We ran DFT (PBEsol) on PdSr [Cmcm] and found that its bulk modulus K is 44 GPa. When rock-salt yttrium mononitride [Fm3̄m] is calculated with DFT (PBEsol), the bulk modulus K is 171 GPa. We ran PET-OMAD-S (machine-learned potential) on MgLi₇ [P6̄m2] and found that its bulk modulus K is 15 GPa. We ran PET-OMAD-S (machine-learned potential) on Ru₃YB₂ [P6/mmm] and found that its bulk modulus K is 226 GPa. We ran DFT (PBEsol) on NaI [Fm-3m] and found that its bulk modulus K is 18 GPa. Measurements on it find a bulk modulus of 15.1 GPa (NaCl structure, 298 K, adiabatic). When anti-CdCl2-type caesium oxide [R3̄m] (under an applied pressure of 4.5 GPa) is calculated with DFT (PBEsol), the bulk modulus K is 39 GPa. When Nb₂MoZrN₄ [P6̄m2] is calculated with DFT (PBEsol), the bulk modulus K is 324 GPa. We ran PET-OMAD-S (machine-learned potential) on SrBa [Pm3̄m] and found that its bulk modulus K is 10 GPa. We ran DFT (PBEsol) on hcp cadmium metal (remark: doubtful: the k-mesh, or the interpolation on it, may be too coarse) and found that its bulk modulus K is 59 GPa. As measured, Cd (P63/mmc) has a bulk modulus of 47.1 GPa. We ran PET-OMAD-S (machine-learned potential) on ScCu2Al [Fm-3m] and found that its bulk modulus K is 107 GPa. We ran SevenNet-0 (machine-learned potential) on WHfC [P3m1] and found that its bulk modulus K is 249 GPa. When fluorite-type strontium chloride [Fm3̄m] is calculated with DFT (PBEsol), the bulk modulus K is 39 GPa. Experimentally, it has a bulk modulus of 33.5 GPa (fluorite, single crystal, 300 K, adiabatic, Hill average from single-crystal elastic constants, ultrasonic pulse).